Simulation summary

Formula & Case & Theory & Remark & Result \\
\hline
otherwise Cl-covered Ge(001) with a (2×1) reconstruction & reaction SnH4(g) → SnH3* + H* (dissociative adsorption) at the two atoms of one dimer (bare Ge and bare Ge), cell cross-section 2.56 nm² parallel to the surface & transition-state theory on HSE06-D3(BJ)//r2SCAN+rVV10 & r2SCAN+rVV10 missed its lab check on barriers & log10 of the rate constant in s⁻¹ from the adsorbed state at 300 °C 10.3; log10 of the rate constant in s⁻¹ from the adsorbed state at 400 °C 10.6; log10 of the rate constant in s⁻¹ from the adsorbed state at 500 °C 10.8 \\
otherwise H-terminated Si(110) & reaction CH3* + H* → CH4(g) (recombinative desorption) at two top atoms that face each other across a trough (Si-CH3 and Si-H), cell cross-section 1.25 nm² parallel to the surface & transition-state theory on rev-vdW-DF2//r2SCAN+rVV10 & r2SCAN+rVV10 missed its lab check on barriers & log10 of the rate constant in s⁻¹ from the start of the path at 400 °C -6.9; log10 of the rate constant in s⁻¹ from the start of the path at 600 °C -2.2; log10 of the rate constant in s⁻¹ from the start of the path at 800 °C 0.7; log10 of the rate constant in s⁻¹ from the start of the path at 1000 °C 2.7 \\
otherwise bare Si(001)-2×1 with a single-atomic-layer Ge termination & reaction GeCl3* → GeCl2* + Cl* (decomposition of an adsorbed fragment; the group's Cl moves to a surface Ge atom that is two bonds from its site, and its Ge atom bonds to a surface Ge atom that is two bonds from its site) at the two atoms of one dimer (Ge-GeCl3 and Ge-Cl), cell cross-section 2.36 nm² parallel to the surface & transition-state theory on RPBE//r2SCAN+rVV10 & r2SCAN+rVV10 missed its lab check on barriers; a state with two lone dangling bonds may have a lower, spin-polarized form; may be too high, as neighbouring dimers tilt alike at a saddle & log10 k (k in s⁻¹) at 400 °C 8.3; log10 k (k in s⁻¹) at 600 °C 9.4; log10 k (k in s⁻¹) at 800 °C 10.1; log10 k (k in s⁻¹) at 1000 °C 10.5 \\
hydroxylated α-cristobalite SiO$_2$(101) (single silanols, 4.9 OH/nm²) & reaction Ga-O-H* + SiH3(NiPr2) → Ga-O-SiH3* + HNiPr2 (next cycle's ligand exchange; following O-H* + GaMe3 → O-GaMe2* + CH4 and then O-GaMe2* + H2O → O-GaMe(OH)* + CH4 and then O-GaMe(OH)* + H2O → O-Ga(OH)2* + CH4; the grafted Ga is bonded to one O and one OH of the surface), calculated in a cell of 1.63 square nanometers & transition-state theory on HSE06-D3(BJ)//r2SCAN+rVV10 with a ωB97M-V cluster correction & r2SCAN+rVV10 missed its lab check on barriers; a barrierless path may exist; the reference surface relaxed to a lower form; the starting fragment isn't quite the equation's & decimal log of the rate constant in s⁻¹ for passing the barrier from an intermediate at 100 °C 0.8; decimal log of the rate constant in s⁻¹ for passing the barrier from an intermediate at 200 °C 3.1; decimal log of the rate constant in s⁻¹ for passing the barrier from an intermediate at 300 °C 4.7; decimal log of the rate constant in s⁻¹ for passing the barrier from an intermediate at 400 °C 5.7 \\
β-ZrF4(-111) & ligand transfer F* + AlCl2(CH3) → Cl* + AlFCl(CH3), which hands Cl to a top Zr atom (originally bonded to 6 F), 1.80 nm² cell & transition-state theory on r2SCAN+rVV10 & this method missed its lab check on barriers; a higher saddle may lie on the way; the products lie above the transition state & log10 of the rate constant (s⁻¹) from the adsorbed state at 150 °C 5.4; log10 of the rate constant (s⁻¹) from the adsorbed state at 250 °C 6.9; log10 of the rate constant (s⁻¹) from the adsorbed state at 350 °C 7.9 \\
otherwise clean InP(110) & reaction SH* → S* + H* (decomposition of an adsorbed fragment; the group's H moves to a surface P atom that is three or more bonds from its site, and its S atom bonds to a surface In atom that is two bonds from its site) at two bonded surface atoms (In-SH and P-H), 1.47 nm² cell & transition-state theory on rev-vdW-DF2//r2SCAN+rVV10 & r2SCAN+rVV10 missed its lab check on barriers & log10 of the rate constant in s⁻¹ from the start of the path at 400 °C 8.5; log10 of the rate constant in s⁻¹ from the start of the path at 550 °C 9.1; log10 of the rate constant in s⁻¹ from the start of the path at 700 °C 9.5 \\
β-Si$_3$N$_4$(0001) (OH: 6.0 nm⁻², NH: 6.0 nm⁻²) & etch step (*N)2(*NH)SiF + HF(g) → (*N)(*NH)SiF2 + *NH (HF breaking the Si-N back bond (to *N)), computational cell spanning 1.50 nm² in the surface plane & transition-state theory on HSE06-D3(BJ)//r2SCAN+rVV10 & r2SCAN+rVV10 missed its lab check on barriers; a higher saddle may lie on the way; the saddle may be that of another motion; the surface is metastable, as it has a lower form & log10 of the rate constant in s⁻¹ for reaction from the adsorbed state at 25 °C -12.4; log10 of the rate constant in s⁻¹ for reaction from the adsorbed state at 250 °C -2.1; log10 of the rate constant in s⁻¹ for reaction from the adsorbed state at 600 °C 3.4 \\
otherwise uncovered (10-10) surface of AlN & reaction Ga(CH3)2* → GaCH3* + CH3* (decomposition of an adsorbed fragment; the group's CH3 moves to a surface Al atom that is three or more bonds from its site, and its Ga atom bonds to a surface N atom that is two bonds from its site) at two bonded surface atoms (Al-H and N-Ga(CH3)2), cell cross-section 1.23 nm² parallel to the surface & transition-state theory on r2SCAN+rVV10 & this method missed its lab check on barriers & log10 k (k in s⁻¹) at 1100 °C 11.5; log10 k (k in s⁻¹) at 1350 °C 11.6; log10 k (k in s⁻¹) at 1600 °C 11.7 \\
Ta(110) whose terrace holds 7.3 F atoms per nm² & etch step *TaOF2 + *F → TaOF3(g) (the Ta is an adatom, and takes F from the terrace), simulation cell with a 1.23 nm² cross-section parallel to the surface & transition-state theory on RPBE//r2SCAN+rVV10 & not checked against measurements; the products lie above the transition state; the saddle may be that of another motion & log10 k for crossing the barrier at 25 °C (k in s⁻¹) 4.7; log10 k for crossing the barrier at 250 °C (k in s⁻¹) 8.2; log10 k for crossing the barrier at 600 °C (k in s⁻¹) 10.1 \\
pristine wurtzite ZnO(10-10) & reaction AlMe3 → AlMe2* + Me* (dissociative adsorption), cell cross-section 1.34 nm² parallel to the surface & transition-state theory on RPBE//r2SCAN+rVV10 & r2SCAN+rVV10 missed its lab check on barriers & log10 of the rate constant in s⁻¹ from the adsorbed state at 100 °C -5.0; log10 of the rate constant in s⁻¹ from the adsorbed state at 200 °C -1.1; log10 of the rate constant in s⁻¹ from the adsorbed state at 300 °C 1.4; log10 of the rate constant in s⁻¹ from the adsorbed state at 400 °C 3.1 \\
amorphous Si2N2O with 1.7 NH2, 3.4 OH and 3.4 NH per nm² & etch step (*N)(*O)2SiF + HF(g) + HF(g) → (*N)(*O)SiF2 + *OH + HF(g) (HF breaking the Si-O back bond, with a second HF as the proton's relay), at the Si that starts bonded to F at 1.59, O at 1.62, O at 1.62 and N at 1.70 Å, whose 1.62 Å bond breaks, 1.18 nm² cell & transition-state theory on rev-vdW-DF2//r2SCAN+rVV10 & r2SCAN+rVV10 missed its lab check on barriers; its edge-sharing tetrahedra may be unusually reactive; one patch of a glass that a learned potential made; one site of one small amorphous model; the surface is metastable, as it has a lower form & log10 of the rate constant in s⁻¹ for reaction from the adsorbed state at 25 °C -8.1; log10 of the rate constant in s⁻¹ for reaction from the adsorbed state at 250 °C 0.5; log10 of the rate constant in s⁻¹ for reaction from the adsorbed state at 600 °C 5.1 \\
bare HfO$_2$(-111) in the monoclinic phase & reaction N2H4 → NHNH2* + H* (dissociative adsorption), calculated in a cell of 1.31 square nanometers & transition-state theory on r2SCAN+rVV10 & this method missed its lab check on barriers; a higher saddle may lie on the way & log10 of the rate constant (s⁻¹) for reaction from the adsorbed state at 100 °C 3.0; log10 of the rate constant (s⁻¹) for reaction from the adsorbed state at 200 °C 5.1; log10 of the rate constant (s⁻¹) for reaction from the adsorbed state at 300 °C 6.5; log10 of the rate constant (s⁻¹) for reaction from the adsorbed state at 400 °C 7.5 \\
hydroxylated α-Al2O3(0001), with 15.3 bridging OH per nm² & reaction O-H* + O-Sn(OH)3* → (O)2Sn(OH)2* + H2O (condensation; following O-H* + SnCl4 → O-SnCl3* + HCl and then O-SnCl3* + H2O → O-SnCl2(OH)* + HCl and then O-SnCl2(OH)* + H2O → O-SnCl(OH)2* + HCl and then O-SnCl(OH)2* + H2O → O-Sn(OH)3* + HCl; the grafted Sn is bonded to one O and two OH of the surface), 1.37 nm² cell & transition-state theory on r2SCAN+rVV10 & not checked against measurements; a higher saddle may lie on the way; the products lie above the transition state & log₁₀ k at 100 °C (barrier crossing, k in s⁻¹) 5.2; log₁₀ k at 200 °C (barrier crossing, k in s⁻¹) 6.7; log₁₀ k at 300 °C (barrier crossing, k in s⁻¹) 7.7; log₁₀ k at 400 °C (barrier crossing, k in s⁻¹) 8.3 \\
hydroxylated bixbyite In2O3(111), with 3.4 bridging OH per nm² & reaction O-H* + InMe2Cl → O-InMeCl* + CH4 (first ligand exchange), 1.78 nm² cell & transition-state theory on HSE06-D3(BJ)//r2SCAN+rVV10 & r2SCAN+rVV10 missed its lab check on barriers; a higher saddle may lie on the way & log10 of the rate constant in s⁻¹ from the adsorbed state at 100 °C -3.8; log10 of the rate constant in s⁻¹ from the adsorbed state at 200 °C 0.0; log10 of the rate constant in s⁻¹ from the adsorbed state at 300 °C 2.5; log10 of the rate constant in s⁻¹ from the adsorbed state at 400 °C 4.3 \\
ZnF$_2$ surface with (110) orientation & ligand transfer F* + B(CH3)3 → CH3* + BF(CH3)2, which hands CH3 to a top Zn atom (originally bonded to 5 F), simulation cell with a 1.65 nm² cross-section parallel to the surface & transition-state theory on r2SCAN+rVV10 & this method missed its lab check on barriers; the products lie above the transition state & log10 of the rate constant (s⁻¹) from the adsorbed state at 150 °C 0.2; log10 of the rate constant (s⁻¹) from the adsorbed state at 250 °C 2.5; log10 of the rate constant (s⁻¹) from the adsorbed state at 350 °C 4.1 \\
GaN(0001), with NH2 on three in four of the top Ga atoms and NH3 on the rest & etch step *Ga + *NH2 + HCl(g) + H2O(g) → *Ga-Cl + H2O(g) + NH3(g) (HCl turning NH2 into NH3, with H2O as the proton's relay), 1.05 nm² cell & transition-state theory on ωB97M-V//r2SCAN+rVV10 & not checked against measurements; the polar slab has an unscreened field; the saddle may be that of another motion & log10 k$_f$ (s⁻¹) at 25 °C, from an intermediate over the barrier -5.0; log10 k$_f$ (s⁻¹) at 250 °C, from an intermediate over the barrier 3.6; log10 k$_f$ (s⁻¹) at 600 °C, from an intermediate over the barrier 8.3 \\
bare MgO(100) & ligand transfer O* + SOBr2 → O-SOBr* + Br*, which hands Br to a top Mg atom (originally bonded to 5 O), 1.41 nm² cell & transition-state theory on ωB97M-V//r2SCAN+rVV10 & not checked against measurements; the ligand ends on another atom & log10 of the rate constant (s⁻¹) from the adsorbed state at 150 °C 7.5; log10 of the rate constant (s⁻¹) from the adsorbed state at 250 °C 8.4; log10 of the rate constant (s⁻¹) from the adsorbed state at 350 °C 9.1 \\
bare In0.5Ga0.5As(110) & etch step *AsH2 + *AsH → *As + AsH3(g) (AsH3 forming from AsH2 and a neighbouring AsH; once the site has reacted with 3 HBr), 1.46 nm² cell & transition-state theory on HSE06-D3(BJ)//r2SCAN+rVV10 & not checked against measurements; a higher saddle may lie on the way; the alloy is an ordered stand-in; the initial surface may have a lower form & log₁₀ k at 25 °C (barrier crossing, k in s⁻¹) -18.5; log₁₀ k at 250 °C (barrier crossing, k in s⁻¹) -4.7; log₁₀ k at 600 °C (barrier crossing, k in s⁻¹) 2.8 \\
otherwise clean Si(001)-2×1, with one C atom in the nearest like top site that isn't bonded to the site & reaction SiH3* → SiH2* + H* (decomposition of an adsorbed fragment; the group's H moves to a surface Si atom that is three or more bonds from its site) at the two atoms of one dimer (Si-SiH3 and Si-H), 2.36 nm² cell & transition-state theory on r2SCAN+rVV10 & this method missed its lab check on barriers; a bare dimer is flat rather than buckled in some state; a lower path may exist; a spin crossing wasn't calculated; a structure isn't fully relaxed; its electronic state is in doubt & log10 k (k in s⁻¹) at 400 °C 6.5; log10 k (k in s⁻¹) at 600 °C 8.0; log10 k (k in s⁻¹) at 800 °C 8.9; log10 k (k in s⁻¹) at 1000 °C 9.5 \\
bare rutile TiO2(110) & etch step *OH + *OH → *O + H2O(g) (H2O forming from OH and a neighbouring OH; once the site has reacted with 2 HCl), 1.15 nm² cell & transition-state theory on rev-vdW-DF2//r2SCAN+rVV10 & not checked against measurements; sensitive to the slab's thickness; the initial surface may have a lower form; the products lie above the transition state & log10 k for crossing the barrier at 25 °C (k in s⁻¹) -7.1; log10 k for crossing the barrier at 250 °C (k in s⁻¹) 1.6; log10 k for crossing the barrier at 600 °C (k in s⁻¹) 6.2 \\
hydroxylated monoclinic ZrO$_2$(-111) with 2.3 singly coordinated (terminal) OH, 2.3 bridging OH and 2.3 H$_2$O per nm² & reaction O-H* + Ti(OiPr)4 → O-Ti(OiPr)3* + iPrOH (first ligand exchange), cell cross-section 1.33 nm² parallel to the surface & transition-state theory on ωB97M-V//r2SCAN+rVV10 & r2SCAN+rVV10 missed its lab check on barriers; the products lie above the transition state & log10 of the rate constant in s⁻¹ from the adsorbed state at 100 °C 1.9; log10 of the rate constant in s⁻¹ from the adsorbed state at 200 °C 4.3; log10 of the rate constant in s⁻¹ from the adsorbed state at 300 °C 5.8; log10 of the rate constant in s⁻¹ from the adsorbed state at 400 °C 6.8 \\
TiN(100) surface, no adsorbates or surface termination groups & reaction AlMe2(OiPr) → AlMe(OiPr)* + Me* (dissociative adsorption), cell cross-section 1.16 nm² parallel to the surface & transition-state theory on RPBE//r2SCAN+rVV10 & r2SCAN+rVV10 missed its lab check on barriers; its electronic state is in doubt & log10 of the rate constant in s⁻¹ from the adsorbed state at 100 °C -10.6; log10 of the rate constant in s⁻¹ from the adsorbed state at 200 °C -5.5; log10 of the rate constant in s⁻¹ from the adsorbed state at 300 °C -2.2; log10 of the rate constant in s⁻¹ from the adsorbed state at 400 °C 0.1 \\
bare tetragonal SrTiO3(001), TiO2-ended & etch step ClF3(g) → Cl (on 2 O) + 3 F (each on 1 Ti) (ClF3 breaking its Cl-F bond), 1.21 nm² cell & transition-state theory on RPBE//r2SCAN+rVV10 & not checked against measurements; a lower path may exist & log10 of the rate constant (s⁻¹) from the adsorbed state at 25 °C 10.5; log10 of the rate constant (s⁻¹) from the adsorbed state at 250 °C 11.3; log10 of the rate constant (s⁻¹) from the adsorbed state at 600 °C 11.7 \\
clean copper (111) surface & reaction SiH3(NiPr2) → SiH3* + NiPr2* (dissociative adsorption), cell cross-section 0.88 nm² parallel to the surface & transition-state theory on rev-vdW-DF2//r2SCAN+rVV10 & r2SCAN+rVV10 missed its lab check on barriers & log10 of the rate constant in s⁻¹ from the adsorbed state at 100 °C -2.8; log10 of the rate constant in s⁻¹ from the adsorbed state at 200 °C 0.5; log10 of the rate constant in s⁻¹ from the adsorbed state at 300 °C 2.8; log10 of the rate constant in s⁻¹ from the adsorbed state at 400 °C 4.3 \\